Calculated properties

ordered Hf0.5Zr0.5O2 in Pc, substitutional C on the O site (C_O), at an O site coordinated by 2 Hf and 2 Zr (mean distance 2.19 Å), magnetic moment 0 μB in charge state +2 and 1 μB in charge state +1, metastable configuration in charge state +2
functional: r2SCAN meta-GGA
remark: one charge is never the lowest (negative U); such energies were too low in their lab check
vertical luminescence energy for conduction-band electron capture, initial defect charge +2: 1.22 eV
vertical optical ionization energy, electron to the conduction band, initial charge state +1: 3.74 eV

ordered GeSe0.75S0.25 in P-1, substitutional Bi on the Ge site (Bi_Ge), chemically ordered alloy, 2i lattice site, coordination shell of 1 S and 2 Se with mean radius 2.53 Å
functional: r2SCAN+rVV10
Bader charge on Bi for defect charge state q = +1: 1.14 e
Bader charge on Bi for defect charge state q = -1: 0.66 e

amorphous In-Zn-O with In:Zn = 2:1, O atom (bonded to 1 In and 2 Zn at 1.91 to 2.10 Å), quenched, defect-free, sample ID 5
functional: HSE06 on r2SCAN geometries
remark: such values missed their lab check; a learned potential made the glass
¹⁷O quadrupolar coupling constant C_Q: 4.16 MHz

monoclinic O2Zr in P21/c, Nb–F complex (Nb_Zr–F_i), charge -2, spin 1, about C1 symmetry, nucleus: F with 3 Zr at 2.20 to 2.40 Å and 5 O at 2.30 to 2.53 Å, part of the defect, 3.28 Å from the atom with the most spin
functional: DD-PBE0 on HSE06 geometries
¹⁹F isotropic hfc constant: 1.86 MHz
¹⁹F axial hyperfine parameter (A∥ − a_iso)/2: 2.73 MHz
atomic spin population (Voronoi partitioning): 0.007 electrons

gaseous Sn(NHMe)4, name: tetrakis(methylamido)tin
functional: binary-encounter-Bethe (BEB) theory on G0W0 levels//ωB97X-D3(BJ)
remark: this method missed its lab check
peak total electron-impact ionisation cross-section: 27.4 Å²

3C-GaP, substitutional Pt on the Ga site (Pt_Ga), charge +1, spin 1, about Cs symmetry, nucleus: P with 4 Ga at 2.36 to 2.37 Å, 5.93 Å from the atom with the most spin, mean of 3 alike
functional: HSE06 hybrid DFT
remark: the ground state is unsure
atomic spin population (Voronoi partitioning): 0.025 electrons
l = 0 projected spin population in the atom's PAW sphere: 0.002 electrons
PAW-sphere p spin population of the atom: 0.014 electrons

bare AlN (10-10) substrate, surface N atom (bonded to 3 Al, and to Ga of the adsorbate; 0.1 Å above the adsorbate-free surface's top heavy atom; one of 2 alike) beside reacted GaEt3 (split into C4H10Ga (on Al and N) and C2H5 (on Al)), coverage = 1.08/nm2
functional: r2SCAN ΔSCF on r2SCAN+rVV10 geometries
remark: its lab check passed, but had no case like this; other products may be lower
N 1s binding energy (referenced to the vacuum level of the adsorbate-free surface, calibrated to one measured line): 401.31 eV
N 1s binding energy shift relative to the substrate peak: 0.20 eV
initial-state contribution to the substrate-referenced nitrogen 1s binding-energy shift: 0.26 eV
relaxation contribution to the N 1s chemical shift with respect to the substrate peak: -0.06 eV

fourth transition state in the aqueous cleavage of the B-N bond of B(NH2)2-NHB(NH2)2 (a cluster model of boron nitride) by HF with H3O⁺, 3 further explicit waters, etchant at 1 mol/L, its parts already together, associative path; at this point: H transfer
functional: ωB97M-V/SMD//B3LYP-D4
B-N Wiberg bond order (bond to the leaving group): 0.69
IAO partial charge of the central B: 0.90 e
leaving N atom charge (IAO): -0.71 e

HfS2 in space group P-3m1 doped to 6.2×10²⁰ cm⁻³ with V on the Hf sublattice (4.17% of sites), layered bulk, neutral dopants in a periodic supercell, undoped r2SCAN+rVV10 lattice parameters, without SOC
functional: r2SCAN on r2SCAN+rVV10 geometries
remark: not checked against measurements
total magnetization per dopant atom: 1 μ_B
magnetic moment of the vanadium atom: 1.18 μ_B
magnetic moment on the nearest neighbors of V: -0.14 μ_B

amorphous In-Ga-Zn oxide (In:Ga:Zn = 4:2:3), In atom (bonded to 5 O; 3.67 Å from the defect) at an O vacancy with one H 3.5 Å away (charge -1; as H on metal; the missing O was bonded to 3 In and 1 Zn; the metals nearest to the vacant site are In at 1.9 Å, In at 2.2 Å, In at 2.2 Å, In at 2.4 Å and Zn at 2.9 Å)
functional: r2SCAN meta-GGA
remark: such values missed their lab check, which had only other elements; a learned potential made the glass; it may ionize in a larger cell; metals trap two of the electrons, and in HSE06 such forms are almost never as stable as charge +1
¹¹⁵In quadrupolar coupling constant C_Q: -78 MHz
quadrupolar asymmetry parameter ηQ: 0.06

octafluorocyclobutane adsorbed on bare In0.5Ga0.5As(110), coverage 0.69 per nm², intact
functional: r2SCAN+rVV10
remark: the alloy is an ordered stand-in
smallest interatomic distance between non-bonded adsorbate F and surface In atoms: 2.87 angstrom
largest C-F bond length change upon adsorption: -0.013 angstrom

Si–N bond cleavage in the silicon nitride cluster model Si(NHSiH3)2(NH2)-NHSiH3 by two HF molecules in aqueous solution, with 3 extra water molecules treated explicitly, 1 mol L⁻¹ preassembled etchant, via an associative pathway
functional: PBE0-D3(BJ)/SMD//B3LYP-D4
remark: this method missed its lab check; the change with temperature is unreliable; ωB97M-V's Si-N barriers are far below those from measured etch rates
log10 of the per-bond transition state theory rate in s⁻¹ at 80 °C with 1 M preformed etchant complex: 6.2

gaseous Mo(C2Me2)(CO)4, name: (2-butyne)tetracarbonylmolybdenum
functional: G0W0@ωB97X-D3(BJ)//ωB97X-D3(BJ)
remark: not checked against measurements
EB of occupied level 1 (numbered from the HOMO, degenerate levels grouped): 7.4 eV
EB of occupied level 2 (numbered from the HOMO, degenerate levels grouped): 8.1 eV
EB of occupied level 3 (numbered from the HOMO, degenerate levels grouped): 9.2 eV
EB of occupied level 4 (numbered from the HOMO, degenerate levels grouped): 10.3 eV
EB of occupied level 5 (numbered from the HOMO, degenerate levels grouped): 10.4 eV
EB of occupied level 6 (numbered from the HOMO, degenerate levels grouped): 13.7 eV

reaction RuCp2* → Ru(Cp)* + (Cp)* on Ru(10-15) precovered with 8.9 O per nm², A = 1.69 nm²
functional: harmonic transition-state theory on RPBE//rev-vdW-DF2
remark: the layer has a lower arrangement that the search missed; the layer rearranges into a higher form than its reference, and a lower one may exist; the search may have missed a lower arrangement of the layer; may be too fast, as any rise to the separated fragments isn't counted
log10 of the reactive sticking coefficient at 300 °C, neglecting site blocking by the layer: -17.1

amorphous In-Ga-O with In:Ga = 1:1, O atom (bonded to 3 In and 1 Ga; 3.42 Å from the defect) at an O vacancy (charge +2; the missing O was bonded to 3 Ga; nearest metals Ga at 2.0 Å, Ga at 2.2 Å, Ga at 2.3 Å, Ga at 3.2 Å and In at 3.5 Å)
functional: HSE06 on r2SCAN geometries
remark: such values missed their lab check; a learned potential made the glass
¹⁷O quadrupolar coupling constant C_Q: -1.95 MHz

the first intermediate in the aqueous cleavage of the Si-N bond of Si(NH2)3-NH2 (a cluster model of silicon nitride) by OH⁻, 2 further explicit waters, etchant at 1 mol/L, associative path; at this point: adduct
functional: B3LYP-D4/C-PCM
Si-N bond distance (bond to the leaving group): 1.800 angstrom
internuclear separation R(Si–O) of the new bond: 1.825 angstrom
angle between the newly formed bond and the leaving-group bond: 90 °

wurtzite ZnO with Na on 4.17% of the cation sites and B on 4.17% of the cation sites, stress-free, one quasi-random Zn44Na2B2O48 cell
functional: r2SCAN+rVV10
mean wurtzite internal parameter u: 0.3789

second intermediate in the aqueous cleavage of the Si-O bond of Si(OH)3-OB(OH)2 (a cluster model of borosilicate glass) by HF with HCl, 3 further explicit waters, etchant at 1 mol/L, its parts already together, associative path; at this point: adduct
functional: ωB97M-V/SMD//B3LYP-D4
Si-O Wiberg bond order (bond to the leaving group): 0.34
IAO partial charge of the central Si: 1.95 e
leaving O atom charge (IAO): -0.71 e
Si-F Wiberg bond order (new bond): 0.54

C in Fd-3m, B on C's site next to Ge on C's site, in its lowest form at each charge
functional: DD-r2SCAN
relaxation volume in charge state 0: 12.2 Å3
slope of the defect formation energy versus biaxial strain in the (001) plane (tensile positive) for charge state 0: -636 meV/%
rate of change of the formation energy with uniaxial-stress tensile strain along [110], q = 0, lowest value over orientations: -355 meV/%
highest slope of formation energy vs. tensile strain among defect orientations, uniaxial stress along [110], charge 0: -274 meV/%

silicon vacancy (V_Si) in the vicinity of the Si(111)-Si3N4 interface, 7.0 Å from interface 1 into the Si, bonded to 4 Si atoms
functional: HSE06 hybrid DFT
remark: one site in one model
net spin moment, q = +1: 1 μ_B
R_min(Si-Si) across the vacancy (charge +1): 3.09 angstrom
peak single-atom spin from Hirshfeld population analysis, on Si, in the +1 charge state: 0.38 μ_B

reaction Mo(CH2CHCH2)Cp(CO)2* → Mo(cyclo[CCHCHCHCH])(CH2CHCH2)(CO)2* + H* on Mo(321) precovered with 10.8 O per nm², A = 1.67 nm²
functional: RPBE//rev-vdW-DF2
remark: the barrier may be far too high, as the path may not begin at the reactant's lowest pose; the clean surface was searched harder than the layer; it binds differently on the clean surface
ETS(covered) − ETS(clean), both relative to the gas phase: 4.17 eV

the reaction Ta(CH3O)5(NH3)* → Ta(CH3O)5(NH2)* + H* on N-terminated ε-TaN(10-11)
functional: RPBE//rev-vdW-DF2
remark: the barrier may be too low, as DFT didn't follow the whole path
barrier height from the adsorbed reactant to the transition state: 1.11 eV

Ni3Si in Pm-3m, L12 structure, in tension along [100], other stresses relaxed
functional: RPBE
Cauchy stress at 1% tensile strain: 2.01 GPa
Cauchy stress at 2.5% tensile strain: 5.04 GPa

zirconium nitride (ZrN) in Fm-3m, K diffusing by the vacancy mechanism, on the Zr sublattice, in a pair with one Zr vacancy
functional: r2SCAN meta-GGA
remark: not checked against measurements; activation energies built on it missed their lab check
3D migration barrier: 4.12 eV
highest transition-state energy among the impurity hops, referenced to the ground-state impurity–vacancy complex: 2.47 eV